Computed values

Crystal; Symmetry; Functional; Debye temperature from elastic constants [K]
CrZnSn2O6; R3; DFT (PBEsol); 442.7
palladium platinum telluride PdPtTe₁₀; P-1; PET-OMat-S (machine-learned potential); 143.9
In₃BAsSb₃; Pm; DFT (PBEsol); 202.7
rubidium niobium sulfide RbNbS₂; P-6m2; DFT (PBEsol); 376.5
MgIn2SnN4; I-42m; HSE12s; 446.7
rubidium zinc fluoride Rb₃ZnF₆; P-1; DFT (PBEsol); 154.2
Hg₅AuCu₂ intermetallic; I4/mmm; MACE-MPA-0 (machine-learned potential); 73.90
La₂NiGa intermetallic; R3m; DFT (PBEsol); 216.1
lithium radium lead selenide Li₂RaPbSe₄; I-42m; DFT (PBEsol); 179.3
lanthanum titanium aluminum carbide La₃Ti₃Al₂C₂; Fmmm; PET-MAD-S 1.6 (machine-learned potential); 346.5
AuAg4Sn; C2/m; HSE06 hybrid DFT; 206.3
ordered InTe₀.₅Se₀.₅; P4mm; HSE06 hybrid DFT; 176.4
calcium lanthanum hafnium oxide CaLa₂HfO₆; R3; DFT (PBEsol); 395.0
Ta₃Ge₄Si₂; C222; DFT (PBEsol); 456.5
sodium lead tin chloride Na₂PbSnCl₆; R3; DFT (PBEsol); 145.0
CsIF; I4/mmm; DFT (PBEsol); 126.3
VMnIn intermetallic; I4mm; HSE06 hybrid DFT; 471.1
Al₃BN₂P₂; Cm; PET-OMat-S (machine-learned potential); 711.7
Ta₂NbAsP₂; Amm2; HSE06 hybrid DFT; 471.5
rubidium rhodium selenide RbRhSe₂; R-3m; DFT (PBEsol); 260.6
hafnium nickel silicide Hf₂NiSi₂; Immm; DFT (PBEsol); 438.2
ordered CuGaS₀.₅Te₁.₅; C2; PET-MAD-S 1.6 (machine-learned potential); 247.3
ordered LiAlSe₀.₅Te₁.₅; C2; CAM-B3LYP; 238.8
BeZnS2; Cm; PET-MAD-S 1.6+D3(BJ) (machine-learned potential); 487.9